{"formula": "porous organosilicate glass (SiCOH) with a CH3:Si ratio of 2:3 (Si27C18O45H54 model)", "case": "reaction Si-CH3 + H2 → Si-H + CH4 of one molecule with one Si-CH3 bond, attack on Si bonded to 3 O and 1 C, cleaving one typical 1.83 Å bond to C that carries 3 H and 1 Si, at 110°, 110° and 112° to that bond", "xc": "PBE0-D3(BJ) on r2SCAN+rVV10 geometries", "remark": "the glass is a bond-switching model", "theoretical Eg(Γ) before the molecule arrives [eV]": 7.82, "theoretical zone-center band gap of the supercell with the intact molecule next to the reaction site [eV]": 7.86, "theoretical electronic gap of the cell at k = 0 in the transition state (TS) [eV]": 6.41, "theoretical Γ–Γ gap of the periodic cell in the product configuration [eV]": 7.87}
{"formula": "amorphous ZrO2 network", "case": "reaction Zr-O + H2O → Zr-OH + H-O of one molecule with one Zr-O bond, bond selected as typical, Zr–O distance 2.05 Å, first shell of 6 O for the attacked Zr and 3 Zr for the leaving O, Zr–O–Zr angles involving the bond 99°, 125°", "xc": "PBE0-D3(BJ) on r2SCAN+rVV10 geometries", "remark": "a learned potential made the glass; the attacked bond doesn't fully break", "theoretical electronic gap of the cell at k = 0 in the transition state (TS) [eV]": 5.79, "theoretical Γ–Γ gap of the periodic cell in the product configuration [eV]": 5.97}
{"formula": "glassy phosphosilicate network of composition Si32P4O74 with 0.125 P atoms per Si", "case": "reaction Si-O + H2O → Si-OH + H-O of one molecule with one Si-O bond, one bond chosen as representative, 1.6 Å long, coordination 4 O at the attacked Si and 2 Si at the leaving O, angle at that O 161°", "xc": "r2SCAN+rVV10", "remark": "the glass is a bond-switching model", "theoretical Eg(Γ) before the molecule arrives [eV]": 5.94, "theoretical zone-center band gap of the supercell with the intact molecule next to the reaction site [eV]": 5.51, "theoretical electronic gap of the cell at k = 0 in the transition state (TS) [eV]": 5.67, "theoretical Γ–Γ gap of the periodic cell in the product configuration [eV]": 5.89}
{"formula": "amorphous Hf2Si2O5N2", "case": "reaction Si-N + NH3 → Si-NH2 + H-N of one molecule with one Si-N bond, at one 1.69 Å bond picked as typical, with the attacked Si bonded to 2 O and 2 N, and the leaving N to 3 Si at angles of 120° and 151° to the bond", "xc": "PBE0-D3(BJ) on r2SCAN+rVV10 geometries", "remark": "a learned potential made the glass", "theoretical Eg(Γ) before the molecule arrives [eV]": 4.85, "theoretical zone-center band gap of the supercell with the intact molecule next to the reaction site [eV]": 4.86}